Within RPBE//PBE0-D3(BJ), the gas-phase reaction AlH2(CH3CH(CH3)O) → AlH3 + CH3C(CH3)O (remark: the same calculation in ωB97M-V missed its lab check on main-group barriers; the saddle lies below the separated products) is found to have an activation enthalpy at 298 K (one step) of 111.5 kJ/mol. Within CCSD(T)//PBE0-D3(BJ), the gas-phase reaction Rh(EtCp)(cod) + H2 → RhH(cod) + EtCpH (cod: 1,5-cyclooctadiene) (remark: not checked against measurements; the saddle lies below the separated products; oxidative addition wasn't searched) is found to have an enthalpy of activation at 298 K (one step, relative to separated reactants) of 171.8 kJ/mol. Within PBE0-D3(BJ)//ωB97X-D3(BJ), the gas-phase abstraction Pt(CH3)2(cod) + CH3 → Pt(CH2)(CH3)(cod) + CH4 (cod: 1,5-cyclooctadiene) (remark: the same calculation in ωB97M-V missed its lab check on activation energies) is found to have a doublet TS enthalpy relative to isolated reactants (T = 298 K) of 27.0 kJ/mol. the gas-phase reaction Ta(NEtMe)5 → TaH(NEtMe)4 + MeN=CHMe was studied in ωB97M(2)//PBE0-D3(BJ) (remark: not checked against measurements), where its enthalpy of activation at 298 K (one step) equals 155.1 kJ/mol. the gas-phase reaction GeCl3(NHEt) → GeHCl3 + HN=CHMe was studied in PBE0-D3(BJ) (remark: not checked against measurements), where its enthalpy of activation at 298 K (one step) equals 272.5 kJ/mol and its entropy change from reactants to transition state at 298 K and 1 bar, one step equals -7 J/(mol K). the gas-phase reaction MoOCl4 + Si(OH)(CH3)(OSiH3)2 → MoO(OSi(CH3)(OSiH3)2)Cl3 + HCl (second reactant: a molecular model of a silanol beside a methyl; surface modeled: a low-k organosilicate) was studied in ωB97M-V//ωB97X-D3(BJ) (remark: not checked against measurements), where its ΔH‡ (298 K, singlet path, vs. separated reactants) equals -5.1 kJ/mol. Within ωB97M-V//PBE0-D3(BJ) in PySCF, the gas-phase reaction Cu(acac)2 → Cu(acac)(CH3) + CH3C(O)CHCO (acac: acetylacetonate) (remark: this method missed its lab check on main-group barriers; the saddle lies below the separated products; a bond opens before this saddle, over an unknown barrier) is found to have an activation enthalpy at 298 K (one step) of 232.4 kJ/mol. Within ωB97M-V//PBE0-D3(BJ), the gas-phase reaction AlH2(CH3) → AlH + CH4 (remark: this method missed its lab check on main-group barriers) is found to have an activation enthalpy at 298 K (one step) of 312.1 kJ/mol. the gas-phase reaction SbH2(NHMe) → SbH3 + HN=CH2 was studied in CCSD(T)//PBE0-D3(BJ) (remark: not checked against measurements), where its enthalpy of activation at 298 K (one step) equals 303.1 kJ/mol. Within CCSD(T)//PBE0-D3(BJ), the gas-phase reaction Y(NEtMe)3 + NH3 → Y(NH2)(NEtMe)2 + HNEtMe (remark: not checked against measurements; the saddle lies below the separated products; the reactants first form a complex; the barrier from the reactants' complex may be much higher) is found to have an enthalpy of activation at 298 K (one step, relative to separated reactants) of -61.9 kJ/mol. the gas-phase reaction Nb(N(CH3)2)5 → NbH(N(CH3)2)4 + CH3NCH2 was studied in RPBE//PBE0-D3(BJ) (remark: the same calculation in ωB97M-V missed its lab check on main-group barriers), where its activation enthalpy at 298 K (one step) equals 144.2 kJ/mol. Within r²SCAN-D4//PBE0-D3(BJ), the gas-phase reaction GaH2(NHMe) → GaH + MeNH2 (remark: not checked against measurements) is found to have an enthalpy of activation at 298 K (one step) of 238.3 kJ/mol. the gas-phase reaction Al(OEt)3 → AlH(OEt)2 + MeCHO was studied in PBE0-D3(BJ) (remark: not checked against measurements; the saddle lies below the separated products), where its enthalpy of activation at 298 K (one step) equals 158.8 kJ/mol and its entropy change from reactants to transition state at 298 K and 1 bar, one step equals -1 J/(mol K). Within PW6B95-D3(BJ)//ωB97X-D3(BJ), the gas-phase abstraction Ir(EtCp)(cod) + CH3 → Ir(cyclo[C(CHCH3)CHCHCHCH])(cod) + CH4 (cod: 1,5-cyclooctadiene) (remark: the same calculation in ωB97M-V missed its lab check on activation energies) is found to have a doublet TS enthalpy relative to isolated reactants (T = 298 K) of 25.6 kJ/mol. Within PBE0-D3(BJ), the gas-phase reaction Ti(OtBu)4 + H2S → Ti(OtBu)3(SH) + tBuOH (remark: not checked against measurements; the saddle lies below the separated products; the barrier from the reactants' complex may be much higher) is found to have an enthalpy of activation at 298 K (one step, relative to separated reactants) of 22.3 kJ/mol and an activation entropy at 298 K and 1 bar for a single step, relative to separated reactants of -173 J/(mol K). the gas-phase reaction cyclo[C(CH2CH3)(SiI3)CHCHCHCH] → cyclo[C(CHCH3)CHCHCHCH] + SiHI3 was studied in ωB97M(2)//PBE0-D3(BJ) (remark: the same calculation in ωB97M-V missed its lab check on main-group barriers), where its activation enthalpy at 298 K (one step) equals 300.8 kJ/mol. Within r²SCAN-D4//ωB97X-D3(BJ), the gas-phase oxidative addition Rh(C2H4)Cp + CH3CH2I → Rh(C2H4)(C2H5)CpI (remark: the same calculation in ωB97M-V missed its lab check on activation energies; backside and radical paths weren't searched) is found to have a ΔH‡ (298 K, singlet path, vs. separated reactants) of -16.2 kJ/mol. Within ωB97M-V//ωB97X-D3(BJ), the gas-phase ligand exchange B(CH3)3 + SiH2Cl2 → BCl(CH3)2 + SiH2ClCH3 (remark: not checked against measurements) is found to have a ΔH‡ (298 K, singlet path, vs. separated reactants) of 162.6 kJ/mol. the formation of TiF3 and HF from TiF4 and a free H atom via gas-phase abstraction was studied in PBE0-D3(BJ)//ωB97X-D3(BJ) (remark: the same calculation in ωB97M-V missed its lab check on activation energies), where its doublet TS enthalpy relative to isolated reactants (T = 298 K) equals 72.6 kJ/mol. the gas-phase reaction Hf(vinyl)(OMe)3 → HfH(OMe)3 + C2H2 was studied in r²SCAN-D4//PBE0-D3(BJ) (remark: not checked against measurements), where its enthalpy of activation at 298 K (one step) equals 199.3 kJ/mol. Within PW6B95-D3(BJ)//ωB97X-D3(BJ), the gas-phase reaction Al(CH3CH(CH3)O)(CH3)2 + cyclo[OSiH2OSiH2OSiH2] → Al(OSiH2OSiH2OSiH2CH3)(CH3CH(CH3)O)(CH3) (second reactant: a molecular model of a siloxane ring of three Si; surface modeled: silica) (remark: not checked against measurements) is found to have a ΔH‡ (298 K, singlet path, vs. separated reactants) of 20.2 kJ/mol. Within CCSD(T)//PBE0-D3(BJ), the gas-phase reaction InH2(NH2) → InH + NH3 (remark: not checked against measurements) is found to have an enthalpy of activation at 298 K (one step) of 204.3 kJ/mol. Within ωB97M(2)//PBE0-D3(BJ), the gas-phase reaction SnMe3(iBu) → SnHMe3 + Me2C=CH2 (remark: not checked against measurements) is found to have an enthalpy of activation at 298 K (one step) of 299.7 kJ/mol. Within ωB97M-V//ωB97X-D3(BJ), the gas-phase silylation SiCl4 + SiH2Cl2 → SiHCl2SiCl3 + HCl (remark: not checked against measurements) is found to have a ΔH‡ (298 K, singlet path, vs. separated reactants) of 284.9 kJ/mol.